Simulation summary

formula & case & theory & remark & intrinsic coercive field from the path's steepest slope (forward) [MV/cm] & intrinsic coercive field from the path's steepest slope (backward) [MV/cm] \\
\hline
wurtzite-structure Al$_{0.75}$Sc$_{0.25}$N containing 2.08 at.% calcium and 2.08 at.% silicon relative to total cations & stress-free, one Al$_{34}$Sc$_{12}$SiCaN$_{48}$ SQS, homogeneous ferroelectric reversal along the path through the layered-hexagonal nonpolar reference & LDA & the same calculation in r2SCAN+rVV10 missed its lab check; real films switch at far lower fields & 14.1 & 13.1 \\
polar orthorhombic (Pca21) HfO2 with La on 3.12% of the cation sites and P on 3.12% of the cation sites & stress-free, one quasi-random Hf30LaPO64 cell, uniform polarization reversal with the polar and spacer layers swapping roles & PBEsol & the same calculation in r2SCAN+rVV10 missed its lab check; another path to the same state is lower; real films switch at far lower fields & 15.4 & 14.3 \\
wurtzite-structure AlN containing 8.33 at.% zinc and 8.33 at.% zirconium relative to total cations & Al$_{40}$Zn$_4$Zr$_4$N$_{48}$ SQS (one configuration), (0001) film strained biaxially by +1%, homogeneous +P to -P or reverse switching through the layered hexagonal structure & r2SCAN+rVV10 & this method missed its lab check; real films switch at far lower fields & 26.8 & 27.0 \\
polar Pca2₁ phase of Hf$_{0.5}$Zr$_{0.5}$O$_2$ with 6.25 cat.% Ba and compensating vacancies on 3.12% of O sites & (001) thin film, in-plane biaxial strain +2%, one Hf$_{15}$Zr$_{15}$Ba$_2$O$_{62}$ quasirandom supercell, homogeneous ferroelectric switching along the Pbcm path in which O²⁻ penetrates the cation planes & LDA & the same calculation in r2SCAN+rVV10 missed its lab check; real films switch at far lower fields & 16.4 & 16.7 \\
polar Pca2₁ phase of Hf$_{0.75}$Zr$_{0.25}$O$_2$ with 6.25 cat.% Sr and compensating vacancies on 3.12% of O sites & zero pressure, single Hf$_{23}$Zr$_7$Sr$_2$O$_{62}$ SQS realization, uniform (no nucleation or domain walls) switching via Pbcm with through-plane O displacement past the cations & r²SCAN & the same calculation in r2SCAN+rVV10 missed its lab check; real films switch at far lower fields & 18.4 & 18.3 \\
polar Pca2₁ phase of Hf$_{0.5}$Zr$_{0.5}$O$_2$ with 3.12 cat.% Be and compensating vacancies on 1.56% of O sites & (111) film, -2% biaxial strain, Zr$_{16}$Hf$_{15}$BeO$_{63}$ SQS cell, homogeneous polarization switching with polar and spacer layers interchanged & r²SCAN & the same calculation in r2SCAN+rVV10 missed its lab check; real films switch at far lower fields & 8.9 & 5.6 \\
polar orthorhombic (Pca21) Hf$_{0.5}$Zr$_{0.5}$O$_2$ with Y on 6.25% of the cation sites and Ta on 6.25% of the cation sites & (001) film, 0% biaxial strain, Hf$_{14}$Zr$_{14}$Y$_2$Ta$_2$O$_{64}$ SQS cell, homogeneous polarization switching with polar and spacer layers interchanged & r²SCAN & the same calculation in r2SCAN+rVV10 missed its lab check; real films switch at far lower fields & 12.1 & 11.1 \\
wz-ZnO with a cation-site Cd concentration of 8.33% & Zn$_{44}$Cd$_4$O$_{48}$ SQS (one configuration), (0001) film strained biaxially by -3%, homogeneous +P to -P or reverse switching through the layered hexagonal structure & r²SCAN & the same calculation in r2SCAN+rVV10 missed its lab check; real films switch at far lower fields & 53.5 & 44.5 \\
Y/F co-substituted polar orthorhombic Hf$_{0.5}$Zr$_{0.5}$O$_2$, Y at 3.12% of the cation sublattice and F at 1.56% of the anion sublattice & zero pressure, single Zr$_{16}$Hf$_{15}$YO$_{63}$F SQS realization, uniform (no nucleation or domain walls) switching via Pbcm with through-plane O displacement past the cations & r²SCAN & the same calculation in r2SCAN+rVV10 missed its lab check; real films switch at far lower fields & 16.1 & 16.1 \\
polar orthorhombic (Pca21) Hf0.5Zr0.5O2 with Sr on 3.12% of the cation sites and compensating vacancies on 1.56% of the O sites & (001) film at -1% biaxial strain, one quasi-random Zr16Hf15SrO63 cell, uniform polarization reversal with the polar and spacer layers swapping roles & r2SCAN+rVV10 & this method missed its lab check; real films switch at far lower fields & 11.7 & 10.4 \\
polar orthorhombic (Pca21) Hf0.5Zr0.5O2 with Y on 12.5% of the cation sites and compensating vacancies on 3.12% of the O sites & (001) film at +2% biaxial strain, one quasi-random Hf14Zr14Y4O62 cell, uniform polarization reversal with oxygen crossing the cation planes, through Pbcm & PBEsol & the same calculation in r2SCAN+rVV10 missed its lab check; real films switch at far lower fields & 16.9 & 26.5 \\
Al/H co-substituted polar orthorhombic ZrO$_2$, Al at 3.12% of the cation sublattice and H at 1.56% of the anion sublattice & no applied stress, one quasirandom Zr$_{31}$AlO$_{63}$H supercell, single-domain homogeneous reversal by way of the T phase (P4_2/nmc) & r2SCAN+rVV10 & this method missed its lab check; real films switch at far lower fields & 9.7 & 7.2 \\
polar orthorhombic (Pca21) ZrO$_2$ with Sr on 6.25% of the cation sites and Nb on 12.5% of the cation sites & no applied stress, one quasirandom Zr$_{26}$Nb$_4$Sr$_2$O$_{64}$ supercell, single-domain homogeneous reversal by way of the T phase (P4_2/nmc) & r2SCAN+rVV10 & this method missed its lab check; the tetragonal structure is distorted; real films switch at far lower fields & 7.2 & 11.3 \\
polar orthorhombic (Pca21) Hf$_{0.5}$Zr$_{0.5}$O$_2$ with Sr on 3.12% of the cation sites and Ta on 6.25% of the cation sites & no applied stress, one quasirandom Zr$_{15}$Hf$_{14}$Ta$_2$SrO$_{64}$ supercell, single-domain homogeneous reversal by way of the T phase (P4_2/nmc) & r²SCAN & the same calculation in r2SCAN+rVV10 missed its lab check; real films switch at far lower fields & 11.5 & 12.0 \\
polar Pca2₁ phase of HfO$_2$ with 6.25 cat.% Sc and compensating vacancies on 1.56% of O sites & (111) thin film, in-plane biaxial strain +2%, one Hf$_{30}$Sc$_2$O$_{63}$ quasirandom supercell, homogeneous ferroelectric switching along the Pbcm path in which O²⁻ penetrates the cation planes & PBEsol & the same calculation in r2SCAN+rVV10 missed its lab check; real films switch at far lower fields & 19.5 & 19.1 \\
polar orthorhombic (Pca21) Hf0.5Zr0.5O2 with La on 6.25% of the cation sites, Gd on 6.25% of the cation sites and compensating vacancies on 3.12% of the O sites & stress-free, one quasi-random Hf14Zr14La2Gd2O62 cell, uniform polarization reversal with oxygen crossing the cation planes, through Pbcm & PBEsol & the same calculation in r2SCAN+rVV10 missed its lab check; real films switch at far lower fields & 18.3 & 29.4 \\